Calculated properties

We ran r2SCAN on the Se recoil in WSe2 (2H polytype, bonded to 3 W, 168-atom cell at 0 K, at r2SCAN+rVV10's lattice, kicked about 3° off [11-20], 47° from pointing at a bonded neighbour, on a line that passes 0.2 Å from the Se atom 3.3 Å ahead, one trajectory after a recoil of 29.7 eV) (remark: not checked against measurements) and found that its potential energy over the perfect crystal's (at the trajectory's highest frame) is 23.49 eV.
We ran r2SCAN on diffusion of the interstitial C along the Σ5 (310)[001] symmetric tilt grain boundary in fluorite CoSi2 (remark: not checked against measurements; the defect's lowest form includes an antisite, and might come apart; some host atoms leave their sites in the lowest form) and found that its segregation energy from the same defect in bulk CoSi2 (negative if bound) is -1.33 eV.
We ran binary-encounter-Bethe (BEB) theory on Hartree-Fock orbitals with an ωB97M-V threshold on gaseous Sc(OAc)3 (name: tris(acetato)scandium) (remark: not checked against measurements) and found that its peak total electron-impact ionization cross section is 23.0 Å² and its electron energy at the peak of the ionization cross section is 92 eV.
We ran HSE06 on the V(B)-Si(B) complex in zinc-blende BN (charge 0, spin 1, about Cs symmetry, nucleus: B with 4 N at 1.52 to 1.58 Å, 1.52 Å from the atom with the most spin) and found that its quadrupole coupling eQVzz/h of ¹¹B is 0.34 MHz, its field-gradient asymmetry η is 0.87, its net spin on the atom (in its Voronoi cell) is -0.007 electrons, its net s spin on the atom (in its PAW sphere) is -0.004 electrons and its net p spin on the atom (in its PAW sphere) is -0.013 electrons.